Computed values

reaction Ir(EtCp)(chd)(g) + 4.633 N2H4(g) → Ir(s) + 139/15 HCN(g) + 17/3 H2(g) + 56/15 CH4(g), chd: 1,3-cyclohexadiene; optB88-vdW//rev-vdW-DF2 (remark: this method missed its lab check, putting depositions too far uphill); electronic contribution to the reaction energy 5.78 eV; reaction Gibbs energy at 200 °C with all gaseous species at partial pressures of 1 bar -5.69 eV; reaction Gibbs energy at 300 °C with all gaseous species at partial pressures of 1 bar -7.62 eV; reaction Gibbs energy at 400 °C with all gaseous species at partial pressures of 1 bar -9.56 eV
the reaction Ni(CH2CHCH2)2(g) + 12 N2O(g) → Ni(s) + 6 CO2(g) + 5 H2(g) + 12 N2(g); rev-vdW-DF2 (remark: this method missed its lab check, putting depositions too far uphill); electronic contribution to the reaction energy -27.84 eV; reaction Gibbs energy at 200 °C with all gaseous species at partial pressures of 1 bar -35.61 eV; reaction Gibbs energy at 300 °C with all gaseous species at partial pressures of 1 bar -36.95 eV; reaction Gibbs energy at 400 °C with all gaseous species at partial pressures of 1 bar -38.32 eV
reaction CoH(PF3)4(g) + 2 SiH2Cl2(g) → CoSi2(s) + 4 PF3(g) + 1/2 H2(g) + 4 HCl(g); RPBE//rev-vdW-DF2 (remark: this method missed its lab check, putting depositions too far uphill); electronic contribution to the reaction energy 3.03 eV; reaction Gibbs energy at 200 °C with all gaseous species at partial pressures of 1 bar -1.04 eV; reaction Gibbs energy at 300 °C with all gaseous species at partial pressures of 1 bar -1.81 eV; reaction Gibbs energy at 400 °C with all gaseous species at partial pressures of 1 bar -2.57 eV